Simulation summary

ferroelectric lithium tantalate, (11-20)-oriented surface, 5.2 Å thick by vdW-DF (remark: doubtful: it includes the strain energy of another functional's geometry) => surface energy 1.05 J/m²
rhombohedral Ca2 I1 N1 in R-3m, (11-20)-oriented surface, 3.8 Å thick by PET-OMat-S+D3(BJ) (machine-learned potential) => surface energy 0.58 J/m²
tetragonal Co<sub>2</sub>HfSi<sub>2</sub> (cobalt hafnium silicide) in I4/mmm, (100)-oriented surface, 3.7 Å thick by PET-MAD-S 1.6 (machine-learned potential) => surface energy 2.58 J/m²
C16 Zr<sub>2</sub>Ni, (101)-oriented surface, 10.0 Å thick by rVV10 (remark: doubtful: it includes the strain energy of another functional's geometry) => surface energy 1.94 J/m²
monoclinic HfTiN<sub>2</sub> (hafnium titanium nitride) in C2/m, (010)-oriented surface, 4.6 Å thick by DFT (LDA) => surface energy 3.36 J/m²
TaMo2 in Fmmm, (110) surface, 6.6 Å film by EAM (force field) => surface energy 2.50 J/m²
zincite (zinc oxide), (10-10)-oriented surface, 11.4 Å thick by DFT-PBE => surface energy 0.86 J/m²
h-BN-type magnesium oxide, (0001)-oriented surface, 12.7 Å thick by DFT-r2SCAN (remark: doubtful: it includes the strain energy of another functional's geometry) => surface energy 1.02 J/m² [measured: MgO (Fm-3m): surface energy = 1.2 J/m² (single crystal, solid-vapour)]
AuSn2 in Pbca, (100) surface, 7.1 Å film by PET-OMAD-S (machine-learned potential) => surface energy 0.69 J/m²
rhombohedral C1 Hf2 N1 in R-3m, (10-10)-oriented surface, 4.6 Å thick by PET-OMAD-S (machine-learned potential) => surface energy 3.49 J/m²
orthorhombic Pd1 S1 Se1 in Pca2<sub>1</sub>, (100)-oriented surface, 11.6 Å thick by DFT-r2SCAN (remark: doubtful: it includes the strain energy of another functional's geometry) => surface energy 0.64 J/m²
HgS in P63mc, (10-10) surface, 3.6 Å film by PET-OMAD-S (machine-learned potential) => surface energy 0.22 J/m²
orthorhombic W<sub>3</sub>MoSi<sub>8</sub> (tungsten molybdenum silicide) in Cmmm, (010)-oriented surface, 3.9 Å thick by vdW-DF-cx (remark: doubtful: it includes the strain energy of another functional's geometry) => surface energy 2.80 J/m²
tetragonal Na-Au compound Na<sub>2</sub>Au in I4/mcm, (101)-oriented surface, 8.7 Å thick by vdW-DF-cx (remark: doubtful: it includes the strain energy of another functional's geometry) => surface energy 0.54 J/m²
rhombohedral S1 Se1 Sn2 in R-3m, (11-20)-oriented surface, 6.3 Å thick by DFT-PBE => surface energy 0.46 J/m²
orthorhombic Sr2Ge in Pnma, (110) surface, 8.8 Å film by PBE+D3(BJ) (remark: doubtful: it includes the strain energy of another functional's geometry) => surface energy 0.87 J/m²
orthorhombic YIn<sub>2</sub>N<sub>3</sub> (yttrium indium nitride) in Immm, (001)-oriented surface, 14.9 Å thick by SevenNet-l3i5 (machine-learned potential) => surface energy 1.60 J/m²
orthorhombic RuNiGe<sub>2</sub> (ruthenium nickel germanide) in Pmn2<sub>1</sub>, (100)-oriented surface, 6.3 Å thick by DFT-PBEsol => surface energy 1.86 J/m²
B2NP in R3m, (11-20) surface, 5.8 Å film by DFT (LDA) (remark: doubtful: it includes the strain energy of another functional's geometry) => surface energy 0.36 J/m²
monoclinic Sc<sub>2</sub>InN<sub>3</sub> (scandium indium nitride) in C2/m, (100)-oriented surface, 4.8 Å thick by DFT-PBEsol => surface energy 2.26 J/m²
pyrite-type magnesium fluoride, (001)-oriented surface, 5.0 Å thick by PET-OMAD-S (machine-learned potential) => surface energy 0.79 J/m²
tetragonal lanthanum vanadate in I4<sub>1</sub>/amd, (110)-oriented surface, 5.3 Å thick by PET-MAD-S 1.6+D3(BJ) (machine-learned potential) => surface energy 0.88 J/m²
rock-salt KCl in Fm-3m, (001) surface, 9.4 Å film by DFT-r2SCAN (remark: doubtful: it includes the strain energy of another functional's geometry) => surface energy 0.15 J/m² [measured: surface energy = 0.11 J/m² ((001) face, extrapolated to 0 K, cleavage or contact angle)]
monoclinic AlGa<sub>5</sub>P<sub>6</sub> (aluminum gallium phosphide) in Cm, (010)-oriented surface, 5.8 Å thick by DFT-PBE => surface energy 0.78 J/m²